We ran ωB97M-V//ωB97X-D3(BJ) on the gas-phase dissociation PH(NEt2)2⁺ → PH(NEt2)⁺ + NEt2 (remark: not checked against measurements) and found that its ΔE of dissociation at 0 K is 2.17 eV.

When Be migration by the interstitial mechanism in Zr (P63/mmc) is calculated with PBEsol on r2SCAN geometries (remark: the same calculation in r2SCAN missed its lab check), the maximum saddle-point energy along the path, referenced to the guest atom on a substitutional site is 1.31 eV.

We ran r2SCAN+rVV10//rev-vdW-DF2 on the reaction N2H4* → 2 NH2* on Ir(111) precovered with 2.5 Me-amd per nm² (1.61 nm² cell, Me-amd: N,N'-dimethylacetamidinate) (remark: the same calculation in rev-vdW-DF2 missed its lab check on clean surfaces' barriers; any barrier to entering the layer is left out) and found that its TS energy vs. gas-phase reactant is -1.09 eV.

We ran LAK on r2SCAN geometries on a Zn atom (bonded to 4 O; to 5 O without the defect; 2.79 Å from the defect) at an O vacancy (charge +2; the missing O was bonded to 2 Ga and 1 Zn; nearest metals Ga at 2.1 Å, Zn at 2.1 Å, Ga at 2.5 Å, Zn at 2.8 Å and Ga at 3.1 Å) in a-GaZnO (Ga:Zn = 2:1) (remark: such values missed their lab check; a learned potential made the glass; includes a lasting rearrangement of the glass) and found that its ⁶⁷Zn quadrupole coupling C_Q (eQV_zz/h) is 21.8 MHz.

We ran DFT-r2SCAN on an O atom (bonded to 2 In and 2 Zn at 1.93 to 2.30 Å) in amorphous In-Zn oxide (In:Zn = 2:1) (defect-free, quenched sample 8) (remark: such values missed their lab check; a learned potential made the glass; the sign means little, as η is near 1) and found that its ¹⁷O quadrupole coupling constant (C_Q) is 2.62 MHz and its EFG asymmetry parameter η is 0.97.

When diffusion of interstitial He in IrO2 (P42/mnm) (in the slowest direction, within the (001) plane) is calculated with r2SCAN + harmonic transition-state theory (remark: not checked against measurements; rough, as the barrier is comparable to kT), the log₁₀[D(100 °C)/(m² s⁻¹)] is -28.7, the log₁₀[D(400 °C)/(m² s⁻¹)] is -18.9, the log₁₀[D(800 °C)/(m² s⁻¹)] is -14.3, the activation energy for diffusion from the Arrhenius slope at 400 °C is 1.62 eV and the base-10 logarithm of the Arrhenius prefactor for diffusion in m²/s at 400 °C is -6.7.

When an ordered monolayer of the sulfonic acid C18H38O3S (R-SO3H → RSO3* + ½ H2, R = octadecyl) on uncoated TiN(100) substrate (3.74 molecules per nm², 1 per cell) is calculated with r2SCAN+rVV10 on rev-vdW-DF2 geometries (remark: not checked against measurements), the reaction energy per molecule relative to the uncoated surface and gas-phase molecules (negative = favorable) is -4.38 eV and the Φ_bare is 2.80 eV.

When the band of the O-H stretch of hydrogen-bonded OH bonded to Hf and Si (one mode per cell) at the reacting site before the step O-HfBr3* + H2S → O-HfBr2(SH)* + HBr (earlier: HfBr4 binds at O-H and loses Br as HBr) on α-cristobalite SiO2(101) surface with 4.9 single silanol groups per nm² (1.6 nm² cell) is calculated with r2SCAN+rVV10 (remark: such values missed their lab check in r2SCAN+rVV10), the harmonic normal-mode frequency is 3511 cm-1 and the harmonic wavenumber with deuterium substituted for hydrogen is 2557 cm-1.